PBEsol against the same mixture relaxed again run on Al4SiC4 (Pnma), compare: mixture finished: PBEsol decomposition energy ΔE_decomp (compound minus competing-phase mixture) = 29 meV atom⁻¹
PBEsol against the same mixture relaxed again run on Y4Al2O9 (P21/c, #14), compare: mixture finished: PBEsol decomposition energy ΔE_decomp (compound minus competing-phase mixture) = 43 meV atom⁻¹
PBEsol against the same mixture relaxed again run on LaMoO4 (C2/c, #15), compare: mixture finished: PBEsol decomposition energy ΔE_decomp (compound minus competing-phase mixture) = 41 meV atom⁻¹
PBEsol against the same mixture relaxed again run on TiP2 (Pnma, #62), compare: mixture finished: PBEsol decomposition energy ΔE_decomp (compound minus competing-phase mixture) = -111 meV atom⁻¹
PBEsol against the same mixture relaxed again run on K3OBr (Pm-3m, #221), compare: mixture finished: PBEsol decomposition energy ΔE_decomp (compound minus competing-phase mixture) = 0.0 meV atom⁻¹
PBEsol against the same mixture relaxed again run on chalcopyrite BeGeP2, compare: mixture finished: PBEsol decomposition energy ΔE_decomp (compound minus competing-phase mixture) = -29 meV atom⁻¹
PBEsol against the same mixture relaxed again run on Fe3B2 (P4/mbm, #127), compare: mixture finished: PBEsol decomposition energy ΔE_decomp (compound minus competing-phase mixture) = 55 meV atom⁻¹
PBEsol against the same mixture relaxed again run on MoRhP (Pnma, #62), compare: mixture finished: PBEsol decomposition energy ΔE_decomp (compound minus competing-phase mixture) = -21 meV atom⁻¹